First-principles data

rev-vdW-DF2 run on hydroxylated monoclinic HfO2(001) (bridging OH density 7.6 nm⁻²), band of the antisymmetric Hf-O stretch of O bonded to three Hf (mixed with the skeletal bend at Hf bonded to six O; skeletal bend at Hf bonded to seven O; the higher in wavenumber of 2 such; one mode per cell) at the reacting site before the step O-H* + O-HfCl3* → (O)2HfCl2* + HCl (earlier: HfCl4 binds at O-H and loses Cl as HCl; one surface proton had also moved), A_cell = 1.1 nm² (remark: such values missed their lab check in r2SCAN+rVV10) finished: harmonic frequency ω = 619 cm⁻¹
PBE0-D3(BJ)/SMD//B3LYP-D4 with no outer waters and a literature proton hydration energy run on reaction [VO(C6H7O7)(OH)(H2O)]⁺(aq) ⇌ [VO(C6H6O7)(OH)(H2O)](aq) + H⁺(aq), ligand, in any protonation state: citrate (remark: the same calculation in ωB97M-V/SMD missed its lab check; the method's mean absolute error on like measurements is 4.1 log units) finished: acid ionization constant (pK_a) at 25 °C = -5.4
PBEsol on r2SCAN geometries run on molybdenum monocarbide (space group P-6m2), Hf diffusing by the vacancy mechanism, Mo-site substitutional–vacancy pair, vacancy also on the Mo site (remark: not checked against measurements) finished: impurity–vacancy binding energy (positive if attractive) = 0.43 eV
r2SCAN run on amorphous InZnO_x (In/Zn = 2/1), Zn atom (bonded to 4 O at 1.90 to 2.00 Å), defect-free quenched configuration #3 (remark: such values missed their lab check; a learned potential made the glass) finished: ⁶⁷Zn quadrupolar coupling constant C_Q = 21.6 MHz, EFG asymmetry parameter η = 0.81